{"formula": "SnRhY", "sg": "P-62m", "xc": "r2SCAN", "400–700 nm absorption cross section per volume of a sphere in water in the small-particle limit [μm²/μm³]": 12, "700–1350 nm absorption cross section per volume of a sphere in water in the small-particle limit [μm²/μm³]": 5.9}
{"formula": "TaRu2P", "sg": "Cmcm", "xc": "r2SCAN", "Ta 5d orbital occupancy per atom": 3.9, "tantalum 5d band centre (filled states only, Fermi level at zero) [eV]": -2.96, "Ru 4d orbital occupancy per atom": 7.2, "ruthenium 4d band centre (filled states only, Fermi level at zero) [eV]": -3.13, "P 3p orbital occupancy per atom": 3.4, "phosphorus 3p band centre (filled states only, Fermi level at zero) [eV]": -5.96}
{"formula": "KOCN", "sg": "Ima2", "xc": "r2SCAN", "n-type DOS effective mass [m_0]": 0.61, "NC (300 K) [cm^-3]": 1.2e+19, "energy of the next conduction band above the lowest one [eV]": 2.23, "effective mass of holes [m_0]": 2.9, "m*_DOS,h [m_0]": 4.0, "effective density of states in the valence band at 300 K [cm^-3]": 2e+20}
{"formula": "C7H12Cl3NO4S", "sg": "P-1", "xc": "r2SCAN+rVV10", "hole mass along the a-axis [m_0]": 6.8, "hole mass mh at 5° off the b-axis [m_0]": 14}
{"formula": "ordered KCd0.5Zn0.5Cl3", "sg": "R-3", "xc": "r2SCAN+rVV10", "n-type DOS effective mass [m_0]": 0.38, "NC (300 K) [cm^-3]": 6e+18, "energy of the next conduction band above the lowest one [eV]": 3.37, "effective mass of holes [m_0]": 1.2, "m*_DOS,h [m_0]": 5.3, "effective density of states in the valence band at 300 K [cm^-3]": 3.1e+20}
{"formula": "Co2Zn", "sg": "I4/mmm", "xc": "r2SCAN", "400–700 nm absorption cross section per volume of a sphere in water in the small-particle limit [μm²/μm³]": 19, "700–1350 nm absorption cross section per volume of a sphere in water in the small-particle limit [μm²/μm³]": 4.8}
{"formula": "Cu3SrRb2F12", "sg": "C2/m", "xc": "HSE06", "calculated electronic band gap [eV]": 0.00}
{"formula": "PuBi2Cs2S6", "sg": "C2/m", "xc": "r2SCAN+rVV10", "calculated smallest direct gap [eV]": 0.79, "calculated fundamental gap including spin–orbit effects [eV]": 0.93}